According to r²SCAN, Ga2La6Sn (Immm) has a C11 of 57.3 GPa, a C12 of 21.7 GPa, a C13 of 39.9 GPa, a C22 of 55.0 GPa, a C23 of 23.0 GPa and a C33 of 51.7 GPa.

At the r²SCAN level, Cs2Mg(SeO4)2·6H2O (P21/c) shows a C44 of 8.0 GPa, a C55 of 12.3 GPa, a C66 of 4.4 GPa, a C15 of -4.8 GPa, a C25 of 1.2 GPa and a C35 of -3.3 GPa.

According to r2SCAN+rVV10, Br3CsLi2 (Immm) has a C11 of 30.8 GPa, a C12 of 22.0 GPa, a C13 of 17.8 GPa, a C22 of 34.7 GPa, a C23 of 6.8 GPa and a C33 of 35.1 GPa.

According to r²SCAN, In2PtYb (Cmcm) has a C11 of 123 GPa, a C12 of 65.6 GPa, a C13 of 79.8 GPa, a C22 of 122 GPa, a C23 of 61.2 GPa and a C33 of 108 GPa.

At the r²SCAN level, O9P2Ti2 (P-1) shows a C24 of 10.4 GPa, a C25 of -5.4 GPa, a C26 of -21.0 GPa, a C34 of 9.4 GPa, a C35 of -37.3 GPa and a C36 of -8.6 GPa.

At the r2SCAN+U level, F6MnSi (P21/c) shows a C44 of 15.3 GPa, a C55 of 17.4 GPa, a C66 of 64.7 GPa, a C15 of -5.0 GPa, a C25 of -5.2 GPa and a C35 of 15.8 GPa.

At the r²SCAN level, CuHo2O14S2Te2 (P-1) shows a C11 of 134 GPa, a C12 of 26.7 GPa, a C13 of 42.9 GPa, a C22 of 113 GPa, a C23 of 42.0 GPa and a C33 of 91.6 GPa.

According to r2SCAN+rVV10, PbCl2-type BaBrCl (Pnma) has a C11 of 33.6 GPa, a C12 of 16.7 GPa, a C13 of 12.1 GPa, a C22 of 35.7 GPa, a C23 of 14.3 GPa and a C33 of 39.6 GPa.

At the r²SCAN level, IrTi2Zn (P4/mmm) shows a C11 of 301 GPa, a C12 of 64.2 GPa, a C13 of 172 GPa, a C33 of 206 GPa, a C44 of 98.1 GPa and a C66 of 30.7 GPa.

According to r²SCAN, η-carbide CMn3W3 has a C11 of 410 GPa, a C12 of 104 GPa and a C44 of 137 GPa.

According to r2SCAN+rVV10, MgTi8S16 (P-3m1) has a C11 of 156 GPa, a C12 of 33.9 GPa, a C13 of 15.1 GPa, a C33 of 58.7 GPa, a C44 of 17.7 GPa and a C14 of -3.0 GPa.

At the r²SCAN level, BiS6Sc3 (P21/m) shows a C11 of 120 GPa, a C12 of 31.7 GPa, a C13 of 54.4 GPa, a C22 of 130 GPa, a C23 of 56.0 GPa and a C33 of 141 GPa.

At the r²SCAN level, IrO6SrTi (P312) shows a C11 of 212 GPa, a C12 of 106 GPa, a C13 of 65.3 GPa, a C33 of 111 GPa, a C44 of 41.3 GPa and a C15 of -17.5 GPa.

At the r²SCAN level, Mg6Sr2Zn (C2/m) shows a C11 of 58.1 GPa, a C12 of 13.8 GPa, a C13 of 22.3 GPa, a C22 of 47.5 GPa, a C23 of 25.8 GPa and a C33 of 44.9 GPa.

According to r²SCAN, Mo2Ta3W (P4/mmm) has a C11 of 390 GPa, a C12 of 173 GPa, a C13 of 175 GPa, a C33 of 387 GPa, a C44 of 60.2 GPa and a C66 of 62.2 GPa.

At the r²SCAN level, Ca4RhSr (Immm) (remark: elastically unstable) shows a C11 of 47.9 GPa, a C12 of 6.4 GPa, a C13 of 9.5 GPa, a C22 of 39.6 GPa, a C23 of 7.6 GPa and a C33 of 20.3 GPa.

According to r²SCAN, CuEu2KS6 (Fddd) has a C44 of 6.5 GPa, a C55 of 12.4 GPa and a C66 of 19.5 GPa.

According to r²SCAN, Yb2(C2O4)(HPO3)2·4H2O (P-1) has a C24 of 6.9 GPa, a C25 of 2.8 GPa, a C26 of -15.0 GPa, a C34 of 6.6 GPa, a C35 of 14.1 GPa and a C36 of -2.3 GPa.

At the r²SCAN level, Rb2UO2Cl4·2H2O (P-1) shows a C44 of 7.0 GPa, a C55 of 8.1 GPa, a C66 of 4.2 GPa, a C14 of -3.6 GPa, a C15 of -0.5 GPa and a C16 of -0.2 GPa.

At the r2SCAN+U level, CrLaMnO8Sr3 (Amm2) shows a C11 of 268 GPa, a C12 of 88.5 GPa, a C13 of 87.1 GPa, a C22 of 263 GPa, a C23 of 84.4 GPa and a C33 of 273 GPa.

At the r²SCAN level, CdMgO2 (Pmmn) shows a C44 of 83.4 GPa, a C55 of 64.7 GPa and a C66 of 87.0 GPa.

At the r2SCAN+rVV10 level, C12H14O2 (P-1) shows a C24 of 5.7 GPa, a C25 of 0.2 GPa, a C26 of -3.5 GPa, a C34 of 8.1 GPa, a C35 of 10.6 GPa and a C36 of 6.0 GPa.

At the r²SCAN level, AuNbNiZn (P4mm) shows a C11 of 211 GPa, a C12 of 145 GPa, a C13 of 157 GPa, a C33 of 195 GPa, a C44 of 89.1 GPa and a C66 of 58.5 GPa.

At the r2SCAN+U level, CrK2NaO4 (I-4) shows a C11 of 94.5 GPa, a C12 of 16.1 GPa, a C13 of 32.3 GPa, a C33 of 40.9 GPa, a C44 of 15.7 GPa and a C66 of 1.1 GPa.

At the r²SCAN level, Ca2IrO6Sr (P21/c) shows a C44 of 47.0 GPa, a C55 of 57.6 GPa, a C66 of 52.9 GPa, a C15 of -3.5 GPa, a C25 of -9.5 GPa and a C35 of 14.7 GPa.

At the r2SCAN+U level, CuF8MnNa2 (C2/m) shows a C46 of -1.1 GPa.

At the r²SCAN level, Sr2GaGe (Amm2) shows a C44 of 26.6 GPa, a C55 of 28.8 GPa and a C66 of 39.2 GPa.

At the r²SCAN level, Hf15O31Sr (P1) shows a C44 of 109 GPa, a C55 of 83.2 GPa, a C66 of 100 GPa, a C14 of 4.6 GPa, a C15 of 6.9 GPa and a C16 of 25.7 GPa.

At the r²SCAN level, Pt7In3 (C2/m) shows a C11 of 273 GPa, a C12 of 183 GPa, a C13 of 159 GPa, a C22 of 264 GPa, a C23 of 167 GPa and a C33 of 274 GPa.

According to r²SCAN, PrTl3 (Pm-3m) has a C11 of 75.6 GPa, a C12 of 40.7 GPa and a C44 of 23.8 GPa.

At the r²SCAN level, CuIrNi4 (C2/m) shows a C46 of -34.4 GPa.

At the r²SCAN level, AuMnNi (Cmcm) shows a C44 of 82.7 GPa, a C55 of 85.0 GPa and a C66 of 71.1 GPa.